[r²SCAN] tetragonal SrAu2Zn4 intermetallic (P4_2/mnm): quadrupole coupling size (Au) = 416 MHz, highest NQR line (Au) = 208 MHz
[r²SCAN] orthorhombic sodium ytterbium osmium oxide NaYb2OsO6 (Pmn2_1): quadrupole coupling size (Os) = 156 MHz, highest NQR line (Os) = 77.9 MHz
[r²SCAN] triclinic zinc gold fluoride ZnAuF5 (P-1): quadrupole coupling size (Au) = 289 MHz, highest NQR line (Au) = 145 MHz
[r²SCAN+rVV10] KCeHg2Br8 (P-1): quadrupole coupling size (Hg) = 353 MHz, highest NQR line (Hg) = 179 MHz
[r²SCAN] rhombohedral La2Au6Al3 intermetallic (R-3c): quadrupole coupling size (Au) = 207 MHz, highest NQR line (Au) = 112 MHz
[r²SCAN] Ca2Ag3Au2 (C2/m): quadrupole coupling size (Au) = 315 MHz, highest NQR line (Au) = 175 MHz
[r²SCAN] tetragonal strontium gold zinc germanide SrAuZn2Ge (I4mm): quadrupole coupling size (Au) = 170 MHz, highest NQR line (Au) = 85.2 MHz
[r²SCAN] Ca2Ir2Ga3 (C2/m): quadrupole coupling size (Ir) = 544 MHz, highest NQR line (Ir) = 284 MHz